DFT results

With HSE06 on r2SCAN geometries, we obtain for an O atom (bonded to 2 In and 1 Ga; 2.26 Å from the defect) at interstitial H (charge +1; as a hydroxyl; nearest metals Ga at 2.5 Å, In at 2.7 Å, In at 2.8 Å, Ga at 3.1 Å and In at 3.1 Å) in am-InGaZnO<sub>4</sub> (remark: such values missed their lab check; a learned potential made the glass) an electric quadrupole coupling constant C_Q of the O-17 nucleus of 4.97 MHz.